formula, system, functional, remark, initial-state Bader charge of Zn (no core hole) [e], "Bader atomic charge q(Zn) in the core-hole final state, hole charge counted [e]", increase in the adsorbate's Bader electron population with the core hole (an overestimate of the charge transfer)
"hydroxylated wurtzite ZnO(0001), with 5.6 bridging OH per nm²", "Zn atom (in HOZn; bonded to O, and to 2 O of the surface) of the adsorbed product of the step O-ZnEt* + OH → O-Zn(OH)* + Et (earlier: ZnEt2 binds at O-H and loses Et as C2H6), coverage 0.92 per nm²", r2SCAN on r2SCAN+rVV10 geometries, the slab has an unscreened polarization field; the product may have lower forms, 1.20, 1.77, 0.38